Within r²SCAN on HSE06 geometries, Nb at the Si position in zinc blende Si0.5Ge0.5 [F-43m] (an ordered alloy, charge -1, spin 1, about Td symmetry, nucleus: Nb with 4 Ge at 2.53 Å, part of the defect and with the most spin) (remark: transition-metal guests' couplings missed their lab check; the orbital term is left out, and may be large; in a test radical the isotropic part was over 25% off the all-electron value) is found to have a dipolar ⁹³Nb hyperfine coupling T (A∥ = A_iso + 2T) of 0.00 MHz.